Formula, Symmetry, Theory, Result
LaRh2SnAs, P4/nmm, r²SCAN, states at the Fermi level 0.42 per eV per atom
La2MgRu, "Cmcm, #63", r2SCAN+rVV10, colour CIELAB (L*) 79; colour CIELAB (a*) -1; colour CIELAB (b*) 4; colour CIELAB (C*) 4
SrGeSe3, P21/c, r2SCAN+rVV10, volume 26.9 Å³/atom
Li2HgGa2Cl6, P-1, r2SCAN+rVV10 shifted to the HSE06 gap, refractive index at 589 nm (at 34° from a) 1.81; refractive index at 589 nm (at 58° from b) 1.84; refractive index at 589 nm (at 33° from c) 1.88
barite-type calcium sulphate, -, r²SCAN, mean Bader charge (Ca) 1.72 e; mean Bader charge (S) 4.10 e; mean Bader charge (O) -1.45 e
Mg8Zn3Ga2, Cmmm, r²SCAN, colour CIELAB (L*) 86; colour CIELAB (a*) -2; colour CIELAB (b*) -2; colour CIELAB (C*) 3
Ti2Ni2Ga, "Immm, #71", r²SCAN, reflectance (450 nm) 52 %; reflectance (550 nm) 52 %; reflectance (633 nm) 54 %; reflectance (650 nm) 55 %
V3Mo2Pd, "P4/mmm, #123", r²SCAN, Neel temperature 274 K; mean field temperature 322 K; Curie Weiss temperature 152 K; magnon bandwidth 310 meV; fastest magnon speed 62 km/s; slowest magnon speed 42 km/s